First-principles data

Dy₂O₃ (space group Ia3̄, no. 206), interstitial palladium atom by DD-RSH-CAM (remark: a further charge may be stable; a lower state may be missing; this method missed its lab check) -> highest stable charge 4 e, lowest stable charge -2 e
one F atom on free-standing graphene with a single C vacancy whose 3 rim atoms are replaced by N by transition-state theory on r2SCAN+rVV10 (remark: not checked against measurements; the atom probably desorbs more easily than it passes; rough, by a factor of ten or more; no tunnelling) -> log10 of the rate of crossing the barrier through the sheet in s⁻¹ (from where it lands, 25 °C) -54.1, log10 of the prefactor for crossing the barrier through the sheet in s⁻¹ (from where it lands, 25 °C) 12.3, log10 of the rate of crossing the barrier through the sheet in s⁻¹ (from where it lands, 400 °C) -17.0, log10 of the prefactor for crossing the barrier through the sheet in s⁻¹ (from where it lands, 400 °C) 12.5
ZrCp(NMe2)3 adsorbed on Ge(100)-(2×1), with one OH and one H on each dimer, and every OH on the same side of the row, coverage 0.78 × 10¹⁴ cm⁻², molecular state by r2SCAN+rVV10 (remark: at best metastable, as a reacted form is lower in r2SCAN+rVV10) -> shortest bond from adsorbate Zr to surface O 2.17 Å, shortest bond from adsorbate N to surface Ge 2.00 Å, largest change in Zr-N bond length on adsorption 0.335 Å, largest change in C-N bond length on adsorption 0.025 Å, largest change in C-H bond length on adsorption -0.011 Å
chlorinated alpha-Al₂O₃ (0001) with 5.1 terminal Cl per nm² plus 5.1 bridging OH per nm², Ti atom (in C9H21O3Ti; bonded to 3 O, and to 3 O of the surface) of the adsorbed product of the step O-H* + Ti(OiPr)4 → O-Ti(OiPr)3* + iPrOH, 0.73 nm⁻² coverage by r2SCAN ΔSCF on r2SCAN+rVV10 geometries (remark: not checked against measurements; the product may have lower forms; less sure, as electrons probably drifted into a level that the hole pulls down; less sure for a transition metal in a compound) -> core-level Ti 2p3/2 binding-energy shift (relative to Ti bonded to 4 O in gaseous Ti(OiPr)4) 2.48 eV, final-state (screening) part of the Ti 2p3/2 shift (relative to Ti bonded to 4 O in gaseous Ti(OiPr)4) -1.44 eV
w-AlN, manganese replacing aluminum, charge +1, spin 3/2, about Cs symmetry, nucleus: Al with 4 N at 1.87 to 1.94 Å, 3.11 Å from the atom with the most spin, mean of 2 alike by r2SCAN on HSE06 geometries (remark: the isotropic part lacks core polarization) -> isotropic ²⁷Al hyperfine coupling a 6.88 MHz, axial ²⁷Al hyperfine coupling b (A∥ = a + 2b) 0.94 MHz
clean Al(111) single-crystal surface, ordered monolayer of the alkyne C12H5F17 (R-C≡CH → RCC* + ½ H2, R = 1H,1H,2H,2H-perfluorodecyl), 2.42 molecules per square nanometre, with 1 in the computational cell by rev-vdW-DF2 (remark: this kind of calculation missed its lab check; such changes were mostly too negative; a thicker slab binds a little more weakly) -> change in work function on coating 0.09 eV
bare GaN (101̄0) substrate, C atom (bonded to H, O and 2 C) of intact adsorbed iPrOH, 1.01 nm⁻² coverage by HSE06 ΔSCF on r2SCAN+rVV10 geometries (remark: its lab check passed, but had no case like this; at best metastable, as a reacted form is lower) -> core-level C 1s binding energy (from the vacuum level of the adsorbate-free surface, calibrated to one measured line) 291.81 eV
β-Ga₂O₃, tin–vacancy defect pair (Sn_Ga–V_O), mean bond lengths 1.84 Å to the 4 O neighbours of the Ga site and 1.91 Å to the 3 Ga neighbours of the O site, net magnetization 1 μB at charge +2 and 0 μB at charge +1, metastable configuration of charge +2 by r2SCAN meta-GGA (remark: one charge is never the lowest (negative U); the pair isn't bound at some charges; the host also self-traps holes; such energies were too low in their lab check) -> vertical photoionization energy (hole release from charge +2) 1.26 eV
α-cristobalite SiO₂(101) surface with 4.9 single silanols/nm², etch step (*CH2)2(*O)SiF + HF(g) + NH3(g) → (*CH2)2SiF2 + *OH + NH3(g) (HF breaking the Si-O back bond, with NH3 as the proton's relay; CH2 in place of two of the site's O neighbours), lateral cell size: 1.63 nm² by HSE06-D3(BJ)//r2SCAN+rVV10 with a ωB97M-V cluster correction (remark: r2SCAN+rVV10 missed its lab check on barriers) -> activation barrier (from the adsorbed state) 1.57 eV, transition-state energy (relative to the separated reactants) 0.17 eV, reverse barrier (from the adsorbed products) 0.57 eV
HfZrO₄ (space group Pc, no. 7), tantalum–hydrogen defect pair (Ta_Hf–Hᵢ), M_tot = 1 μ_B at q = -1, M_tot = 0 μ_B at q = -2, metastable state at q = -2 by HISS -> mass-weighted displacement ΔQ between the charge states (-1/-2) 5.26 amu^½ Å, largest displacement of an atom between the charge states (-1/-2) 0.25 Å
aqueous cleavage of the Si-N bond of the silicon oxynitride cluster model Si(OSiH₃)(NH₂)₂-NHSiH₃ by OH⁻ with N(CH₃)₄⁺, 1 M pre-complexed etchant, +3 explicit H2O, associative route, alternative to the lowest route found by r2SCAN-D4/SMD//B3LYP-D4 (remark: this method missed its lab check; ωB97M-V's Si-N barriers are far below those from measured etch rates) -> Gibbs energy barrier at 25 °C (largest rise from the reactants or any minimum reached first) 52.4 kJ/mol
COOH adsorbed on Mo(321) precovered with 1.2 PhEt per nm², 1.67 nm² cell, PhEt: ethylbenzene by rev-vdW-DF2 (remark: this method missed its lab check on clean surfaces) -> formation energy (against H2O(g), CH4(g) and H2(g)) 0.31 eV